Computed values

monoclinic CaN$_{10}$Nb$_4$Ti$_2$ [P2$_1$/m, #11] by DFT-r2SCAN => ΔH$_f$ -1.26 eV per atom
rhombohedral N$_7$Sn$_8$Ti$_{13}$ [R3m, #160] by DFT-r2SCAN => ΔH$_f$ -1.11 eV per atom
ThCo [Cmcm] by r2SCAN+rVV10 => ΔH$_f$ -0.17 eV per atom
monoclinic BCeIr$_3$ [Cm, #8] by DFT-r2SCAN => ΔH$_f$ -0.72 eV per atom
La2Mn2Ni15 [R-3m] by DFT-r2SCAN => ΔH$_f$ -0.18 eV per atom
orthorhombic Fe$_6$HfSi$_3$Ti$_2$ [Immm, #71] by r2SCAN+rVV10 => ΔH$_f$ -0.47 eV per atom
rhombohedral Fe$_6$O$_{32}$Ti$_6$Zn$_{11}$ [R3, #146] by r2SCAN+U => ΔH$_f$ -2.19 eV per atom
monoclinic InMoNbO$_7$ [P2$_1$/m, #11] by r2SCAN+rVV10 => ΔH$_f$ -2.28 eV per atom
rhombohedral B$_2$O$_6$PbSn [R$\bar{3}$, #148] by DFT-r2SCAN => ΔH$_f$ -2.15 eV per atom
monoclinic MoN$_5$Nb$_3$ [Cm, #8] by DFT-r2SCAN => ΔH$_f$ -1.02 eV per atom
monoclinic Co$_5$Ni$_3$Te$_{16}$ [P2/m, #10] by DFT-r2SCAN => ΔH$_f$ -0.16 eV per atom
tetragonal Li$_4$Pb [I4/m, #87] by r2SCAN+rVV10 => ΔH$_f$ -0.33 eV per atom [experiment: Li4Pb (γ): formation enthalpy = -176 kJ/mol]